Computed values

Crystal  Symmetry  Case  Method  Remark  Result  observed
rhombohedral GeSe  -  -  PBE  -  elastic modulus C33 34.09 GPa; elastic modulus C44 27.57 GPa; Hill-averaged Poisson ratio 0.221; longitudinal wave velocity of the polycrystalline aggregate 3.567 km/s; S-wave velocity of the polycrystalline material 2.134 km/s; Θ_D (elastic) 244.9 K  -
rock-salt LiBr  Fm-3m, No. 225  -  GW (G0W0 from PBE)  -  calculated bandgap energy 7.39 eV  band gap = 7.6 eV (rock salt, mostly low-temperature values)
monoclinic Li2GaAlO4  C2/m, No. 12  -  rSCAN  -  V/N 8.4 Å^3/atom  -
HfSiS  P4/nmm  +1% biaxial strain in the (001) plane  MACE-MPA-0 (machine-learned potential)  without LO-TO splitting  highest optical phonon frequency at Γ 300 cm-1  -
LaFe3Sn2  P6/mmm  -0.8% biaxial strain in the (0001) plane  PBE  -  net spin moment 0.99 μB/atom  -
monoclinic Sr2InTaO6  C2/m, No. 12  +1% isotropic strain within the (100) plane  PBE  -  longest Sr bond length in the first coordination shell 2.651 angstrom; strain perpendicular to the (100) plane -0.730 %  -
AlGa2P3  Imm2  -  PBE  -  V/N 21.0 Å^3/atom  -
monoclinic Na2CoGaO4  C2/m, No. 12  +2.4% [010] uniaxial strain  PET-OMat-S+D3(BJ) (machine-learned potential)  -  V/N 10.0 Å^3/atom  -
SbB4As5  R3m  -  SevenNet-l3i5 (machine-learned potential)  without LO-TO splitting  highest optical phonon frequency at Γ 610 cm-1  -
rhombohedral Mo2S3Se  R3m, No. 160  -3% isotropic strain within the (0001) plane  PBE+D3(BJ)  -  V/N 17.0 Å^3/atom  -
trigonal In2PSb  P3m1, No. 156  -  PBE  -  elastic modulus C44 18.79 GPa  -
orthorhombic BiPSe4  Cmcm, No. 63  -  PET-OMat-S (machine-learned potential)  -  E_f -0.09 eV per atom  -